DFT results

PBEsol on r2SCAN+rVV10 geometries run on free-standing slab model of the (110) surface of polar orthorhombic Pmn2_1 HfO2 containing 5 cation layers, indexed on a 3.4 × 5.1 × 3.8 Å cell, with 2 × (O replaced by NH) on each face per 47 Å² cell (remark: not checked against measurements; sensitive to the arrangement of H) finished: absolute value of the vacuum-level discontinuity across the film = 0.01 eV
PBEsol on r2SCAN+rVV10 geometries run on freestanding ZrO2 membrane with (001) faces and 6 cation layers, derived from the tetragonal P42/nmc polymorph, indexed on a 3.6 × 3.6 × 5.2 Å cell, with 4 H2O taken up on each face per 26 Å² cell (remark: not checked against measurements; it may have no barrier to the lower form; some molecules are loosely bound and turn easily; sensitive to the arrangement of H; only metastable) finished: absolute value of the vacuum-level discontinuity across the film = 0.02 eV